DFT results

Cr2 Fe3 O6 (P$\bar{1}$) was studied in r2SCAN+U, where its E$_{form}$ equals -1.80 eV/atom.

O6 Os1 Sc1 Ti1 (P312) was studied in r2SCAN+U, where its E$_{form}$ equals -2.64 eV/atom.

high-temperature clinoenstatite (MgSiO3) (C2/c) (no spin) was studied in r2SCAN+U+rVV10, where its E$_{form}$ equals -3.14 eV/atom. Experiment gives MgSiO3 (enstatite, Pbca) a formation enthalpy of -1548.9 kJ/mol (298 K).

RbNaMn2P2 (P4/nmm) was studied in r2SCAN+rVV10, where its E$_{form}$ equals -0.68 eV/atom.

MnCo2B4 (Immm) was studied in DFT-r2SCAN, where its E$_{form}$ equals -0.28 eV/atom.

TiGe2N4 (R-3) was studied in r2SCAN+rVV10, where its E$_{form}$ equals -0.64 eV/atom.

Within DFT-r2SCAN, Al7 Cu6 Ni1 Te14 (P$\bar{4}$m2) is found to have an E$_{form}$ of -0.40 eV/atom.

Within r2SCAN+U, MnFe3F10 (C2/m) is found to have an E$_{form}$ of -2.65 eV/atom.

Cu1 La4 Mn3 O4 P3 Te1 (P4/nmm) was studied in DFT-r2SCAN, where its E$_{form}$ equals -2.19 eV/atom.

Hf1 Na3 O5 Tb1 (C2/c) was studied in DFT-r2SCAN, where its E$_{form}$ equals -2.91 eV/atom.

Within DFT-r2SCAN, Ag3 Ga1 O4 Pd1 (P2/m) is found to have an E$_{form}$ of -0.81 eV/atom.

Within r2SCAN+rVV10, Al1 Ge1 Te1 (R$\bar{3}$m) is found to have an E$_{form}$ of -0.33 eV/atom.